cubic boron nitride, defect pair of a vacant B site and a H interstitial defect, in its lowest form at each charge | HSE (remark: not checked against measurements) | Ω<sub>rel</sub> at q = 0 2.2 Å³ | slope of the defect formation energy versus biaxial strain in the (001) plane (tensile positive) for charge state 0 -88 meV/% | strain derivative of the defect formation energy for uniaxial stress along [110] (tensile strain positive), charge state 0, minimum over defect orientations -61 meV/% | rate of change of the formation energy with uniaxial-stress tensile strain along [110], q = 0, highest value over orientations -28 meV/%
gas-phase electron-impact dissociative ionization ReO<sub>2</sub>(OH) + e⁻ → OH⁺ + ReO<sub>2</sub> + 2e⁻ | r2SCAN-D4//ωB97X-D3(BJ) (remark: not checked against measurements) | thermochemical onset at 0 K 18.17 eV
CH<sub>2</sub>C(O)CHC(C)O on Rh(211) | rev-vdW-DF2 (remark: this method missed its lab check) | formation energy taking CH<sub>4</sub>(g), H<sub>2</sub>O(g) and H<sub>2</sub>(g) as reference states 5.07 eV
sandwich of non-crystalline Al<sub>2</sub>O<sub>3</sub> between molybdenum (110) slabs enriched in oxygen by 6.2 atoms per nm², interstitial H (1.1 Å outside the electrode's outer plane; nearest its centre are H at 0.0 Å, Mo at 1.9 Å and Mo at 2.0 Å) in a stack | PBEsol on r2SCAN geometries (remark: atoms' shifts narrowly missed their lab check; one small model of the interface; the stack has a lower, rebuilt form) | defect-induced initial-state Mo 3d core-level shift for one atom 1.9 Å from the defect center 0.07 eV | defect-induced initial-state Mo 3d core-level shift for one atom 2.0 Å from the defect center 0.02 eV | defect-induced initial-state Mo 3d core-level shift for one atom 2.1 Å from the defect center 0.06 eV | defect-induced initial-state Al 2p core-level shift for one atom 2.6 Å from the defect center 0.04 eV | mean initial-state O 1s core-electron binding energy shift (ΔCEBE) induced by the defect on 3 atoms lying 2.7 Å from its centre 0.01 eV | defect-induced initial-state O 1s core-level shift for one atom 2.8 Å from the defect center 0.00 eV
interstitial N at the asymmetric 70° grain boundary (10 -6 -4 1)/(8 -6 -2 -9) in hcp Ru, site ranked 1 of 130 from the most stable by a learned potential, 0.99 solute atoms per nm² | PBEsol + Landauer transport (remark: the same calculation in r2SCAN missed its lab check on pure metals' clean boundaries) | ΔRA relative to the clean boundary -0.028 fΩ m² | Sharvin-corrected specific resistance 0.734 fΩ m² | R̄ (incident from (10 -6 -4 1) grain) 50.6 % | R̄ (incident from (8 -6 -2 -9) grain) 56.5 % | Landauer conductance divided by cross-sectional area 0.7295 ×10¹⁵ S/m²
the gas-phase reaction AlH(CH3)Cl → Al(CH3) + HCl | rev-vdW-DF2//PBE0-D3(BJ) (remark: the same calculation in ωB97M-V missed its lab check on main-group barriers; the saddle lies below the separated products) | activation enthalpy of an individual reaction step at 298 K 251.5 kJ/mol
Si(100)-(2×1), with one H on each dimer atom, C atom (in C2H6Al; bonded to 3 H and Al; one of 2 alike) of reacted AlHMe2 (inserted into a surface Si-Si bond), coverage 0.85 per nm² | r2SCAN ΔSCF on r2SCAN+rVV10 geometries (remark: its lab check passed, but had no case like this; other products may be lower) | binding energy E<sub>b</sub> of the carbon 1s level with respect to the vacuum level of the surface without adsorbates (calibrated to one measured line) 288.01 eV
gas-phase fragmentation of GeHBr<sub>3</sub>⁺ to H⁺ and neutral GeBr<sub>3</sub> | ωB97M-V//ωB97X-D3(BJ) (remark: not checked against measurements) | dissociation energy D_0 6.39 eV
amorphous InGaZnO<sub>4</sub> cooled from the melt at 3 K/ps, Zn atom (with a share of the trapped electrons; neighbours O at 1.96, 2.21 and 2.31 Å; nearest metal Zn at 2.53 Å; 1.57 Å from the defect) at an O vacancy holding one H (charge -1; as H on metal; the missing O was bonded to 2 Ga and 2 Zn; nearest metals Zn at 1.3 Å, Zn at 1.6 Å, Ga at 2.3 Å, In at 2.8 Å and Ga at 3.2 Å) | LAK ΔSCF on r2SCAN geometries (remark: not checked against measurements; a learned potential made the glass; it may ionize in a larger cell; metals trap two of the electrons, and in HSE06 such forms are almost never as stable as charge +1; without the cell's charged background, about 0.2 eV higher per unit of positive charge) | XPS chemical shift ΔE<sub>b</sub> of the Zn 2p level relative to its mean in the defect-free film -0.23 eV
bare (001)-oriented monoclinic HfO<sub>2</sub> surface, ordered monolayer of the phosphonic acid C12H11O3P (R-PO(OH)2 → RPO3H* + H*, R = biphenyl-4-yl, H* on a surface anion), 2.53 molecules per nm², 2 per cell | rev-vdW-DF2 (remark: this kind of calculation missed its lab check; such tilts were far too large; protons moved, so the layer isn't quite the equation's product; includes a rearrangement of the surface) | mean θ<sub>tilt</sub> (tail axis to surface normal) 57.5 deg
the gas-phase dissociation Be(OH)⁻ → Be + OH⁻ | ωB97M-V//ωB97X-D3(BJ) (remark: not checked against measurements) | dissociation energy D_0 3.61 eV
hydrolysis of the Si–N bond in the silicon nitride cluster model Si(NH<sub>2</sub>)<sub>2</sub>F-NHSiH<sub>3</sub> by water in aqueous solution, 3 further explicit waters, in pure water, associative path | r2SCAN-D4/SMD//B3LYP-D4 (remark: this method missed its lab check; the change with temperature is unreliable; ωB97M-V's Si-N barriers are far below those from measured etch rates) | log10 of the reaction rate per bond in 1/s from the Eyring equation for pure water at 80 °C 5.2 | log10 of the reaction rate per bond in 1/s from the Eyring equation for pure water at 160 °C 4.6